First-principles data

R-3m TlErS2(0001) on P-4m2 AlInP2(100) [zincblende (110)] / r2SCAN+rVV10 with HSE06 band edges (remark: 4f levels left out) / valence band step from AlInP<sub>2</sub> to TlErS<sub>2</sub>: 0.716 eV / conduction band step from AlInP<sub>2</sub> to TlErS<sub>2</sub>: 0.342 eV
Sr<sub>3</sub>SiO(100) (Pnma) with an Al(110) (Fm-3m) overlayer / r2SCAN+rVV10 (remark: this method failed a lab check: work of separation) / separation work: 1.57 J m-2
(10-11)-oriented C14 VBe<sub>2</sub> surface (P6<sub>3</sub>/mmc, hexagonal) / r2SCAN meta-GGA / γ<sub>surf</sub>: 2.99 J m-2
Ba<sub>4</sub>Sb<sub>2</sub>O(001) (I4/mmm) with a Ti(0001) (P6<sub>3</sub>/mmc) overlayer / r2SCAN+rVV10 / minimum distance across the interface d<sub>min</sub>: 2.82 angstrom / interfacial dipole energy: 2.22 eV
RuSi(100) (P2<sub>1</sub>3) with a ScAlO<sub>3</sub>(100) (Pnma) overlayer / r2SCAN+rVV10 / separation work: 1.27 J m-2 / minimum distance across the interface d<sub>min</sub>: 1.75 angstrom / interfacial dipole energy: -0.700 eV
Mo<sub>2</sub>GaC(0001) (P6<sub>3</sub>/mmc) on Si(111) (Fd-3m), fit 3 / r2SCAN+rVV10 with HSE06 band edges (remark: this method failed a lab check: a barrier's change between two metals on one substrate) / n-type barrier height: 0.287 eV / p-type barrier height: 0.828 eV
EuSi<sub>2</sub> contact to Ge(110) / r2SCAN meta-GGA / energy per unit interface area: 0.241 J m-2
HfSiO<sub>4</sub> covered by Ti<sub>3</sub>Cu / r2SCAN with HSE06 band edges (remark: a learned potential made the glass; doubtful) / p-type barrier height: 4.86 eV
NaHoS<sub>2</sub>(0001) (R-3m) with a KHoS<sub>2</sub>(0001) (R-3m) overlayer / r2SCAN+rVV10 / separation work: 1.35 J m-2 / minimum distance across the interface d<sub>min</sub>: 2.99 angstrom / interfacial dipole energy: -1.54 eV
I4/mcm TiSb2(112) on C2/c Nb2O5(100) / r2SCAN+rVV10 / minimum distance across the interface d<sub>min</sub>: 1.92 angstrom / interfacial dipole energy: -0.377 eV
tetragonal ordered Ba<sub>3</sub>Sb<sub>0.5</sub>P<sub>1.5</sub> (I-42d, tetragonal), carriers: electrons / HSE06 hybrid DFT / min[E<sub>CB2</sub>(k) − E<sub>CB1</sub>(k)] for k near the CBM (HSE06, up to 5 eV): 0.34 eV
Pt<sub>2</sub>Ge contact to Si(111) / r2SCAN with HSE06 band edges / n-type barrier height: 1.00 eV / p-type barrier height: 0.116 eV